Simulation summary

Compound & System & Method & Remark & Lowest single-hop barrier (charge +1, the proton moves to another O) [eV] \\
\hline
hydrogen interstitial (H_i) in amorphous InGaZnO$_{4}$ & averaged over sites & HISS & a learned potential made the glass; not checked against measurements & 0.76 \\